Computed values

optB88-vdW gives 1T-PdSe2 in P-3m1 a density of electronic states g(E) within roughly 0.2 eV on either side of the Fermi level of 0.412 states/eV per atom and an average band velocity magnitude at EF of 5.379 10⁵ m/s.
SevenNet-l3i5 (machine-learned potential) gives cubic Ba2UCuS6 in Fm-3m, No. 225 a ΔHf of -1.36 eV per atom.
r2SCAN+rVV10 predicts that TaNb3C4 in P21/m (at 3 GPa) has a density of electronic states g(E) within roughly 0.4 eV on either side of the Fermi level of 0.340 states/eV per atom.
GGA-PBEsol gives monoclinic Cu7Sn3 in C2/m, No. 12 a mass per unit volume of 9.096 g/cc, a mean distance to the closest neighbouring atom of 2.642 Å, a lattice parameter a of 14.07 Å, a lattice constant b of 3.876 Å, a unit-cell parameter c of 5.508 Å and a conventional-cell β of 103.2 °.
LDA gives triclinic C42H24N16O2 in P-1, No. 2 (remark: doubtful: the gap is so narrow that the bands may be crossed or inverted) a calculated direct gap Eg,dir of 0.085 eV.
r²SCAN gives Ag2MgSiO4 in I-4 (at 2 GPa) a calculated direct gap Eg,dir of 1.525 eV.
evGW0@r2SCAN gives orthorhombic C2H2N2S2 in Pbca, No. 61 (pressure: 4.5 GPa) (remark: doubtful: the cells may differ in a second way, such as a distortion that only some of them made, so their differences needn't come from the stated change) a calculated direct gap Eg,dir of 4.761 eV.
SOGGA11 gives cubic RbTlRuF6 in F-43m, No. 216 (using the KTlRuF6 cell parameters) a net magnetization of 0.22 Bohr magnetons per atom.
r²SCAN gives tetragonal NdYIn2Al4 in P4/mmm, No. 123 a ΔHf of -0.42 eV per atom.
mBJ gives trigonal LaTaN2O in P3221, No. 154 an electron effective mass m* of 0.50 mₑ.
TASK predicts that rhombohedral Ba2ScBiO6 in R-3, No. 148 has an electron effective mass m* of 0.52 mₑ.
HSE gives tetragonal Fe2Rh8Zn2SnPb3 in I4/mmm, No. 139 (+1.6% strain applied along the [001] axis) (remark: doubtful: the run may have ended in a false, metastable or unconverged electronic or spin state) a density of electronic states g(E) within roughly 0.4 eV on either side of the Fermi level of 0.303 states/eV per atom, an electron spin polarization in an energy window around EF of -31.07 % and a maximum local spin moment of 3.639 μ_B.
PET-OMat-S (machine-learned potential) predicts that NaLaTl2I6 in R3 has a volume per atom of 47.3 Å^3/atom.
LDA gives FeCo5Li2 in I4/mmm a density of electronic states g(E) within roughly 0.2 eV on either side of the Fermi level of 1.044 states/eV per atom, an electron spin polarization in an energy window around EF of -54.99 % and a maximum local spin moment of 2.389 μ_B.
PBEsol+DMFT predicts that orthorhombic V2TiReS8 in Pmm2, No. 25 (Pmm2 ordered phase, 0% dissimilar pairs) has a largest long-lived d-shell local moment in the paramagnetic state of 0.498 μ_B, a max. instantaneous d moment of 1.818 μ_B and a quasiparticle mass enhancement of 1.428.
HSE predicts that Mg4WTe3O16 in C2 has a lattice parameter a of 9.383 Å, a lattice constant b of 11.23 Å, a unit-cell parameter c of 6.695 Å, a mass per unit volume of 5.813 g/cc, a mean distance to the closest neighbouring atom of 1.896 Å and a conventional-cell β of 131.9 °.
LDA predicts that trigonal AsS2 in P-3m1, No. 164 has a volume per atom of 19.0 Å^3/atom.
GGA-PBEsol gives orthorhombic ZrTaPt8 in Cmmm, No. 65 a ΔHf of -0.37 eV per atom.
r2SCAN+rVV10 predicts that rhombohedral SrAlB2O6 in R-3, No. 148 has a density of electronic states g(E) within roughly 0.2 eV on either side of the Fermi level of 0.755 states/eV per atom.
GGA-PBEsol gives Rh7Au2 in P-31m a ΔHf of 0.14 eV per atom.
LDA predicts that trigonal Na2LiMnH6 in P-3m1, No. 164 has a net magnetization of 0.20 Bohr magnetons per atom.
r2SCAN50 predicts that triclinic Be2SnGePAs3 in P1, No. 1 (pressure: 1 GPa) has a calculated direct gap Eg,dir of 3.543 eV.
SevenNet-l3i5 (machine-learned potential) predicts that CaPbSn2O6 in P4/mmm has a frequency of the lowest Γ-point optical mode (negative values denote imaginary frequencies) of -135.4 cm-1.
BEEF-vdW gives trigonal HfPd2Te3Se3 in P3m1, No. 156 a density of electronic states g(E) within roughly 0.2 eV on either side of the Fermi level of 0.383 states/eV per atom.
HSE predicts that monoclinic Ba2SiO4 in P21/m, No. 11 (biaxially strained by -3.6% in the (100) plane, cell otherwise fixed) has a calculated direct gap Eg,dir of 6.482 eV and an average in-plane stress (σxx + σyy)/2 (tensile > 0) of -5.281 GPa.
HSE gives trigonal Pb2Cd3SnSe6 in P3m1, No. 156 a calculated Eg of 0.40 eV.
GGA-PBEsol predicts that orthorhombic In4AlPSb4 in Imm2, No. 44 has a density of electronic states g(E) within roughly 0.2 eV on either side of the Fermi level of 0.016 states/eV per atom.
r2SCAN+rVV10 gives CrMoCN in P3m1 (-1% biaxial strain in the (0001) plane) a volume per atom of 9.1 Å^3/atom.
LDA predicts that CI3F3Si in C2/m (remark: doubtful) has a hole eff. mass (directional harmonic avg.) of 1.696 mₑ.
HSE06+D3 predicts that monoclinic YLuCl2Br4 in C2, No. 5 has a lattice parameter a of 7.097 Å, a lattice constant b of 11.96 Å, a unit-cell parameter c of 6.973 Å, a mass per unit volume of 3.885 g/cc, a mean distance to the closest neighbouring atom of 2.685 Å and a conventional-cell β of 109.0 °.
r²SCAN gives tetragonal Hg4ZnSeTe4 in I-4m2, No. 119 ((001)-plane biaxial strain: +1%) an out-of-plane strain ε⊥ for the (001) orientation of -1.359 %.
HSE predicts that rhombohedral Sr8Ir4CoPt3 in R3m, No. 160 has a calculated Eg of 0.00 eV.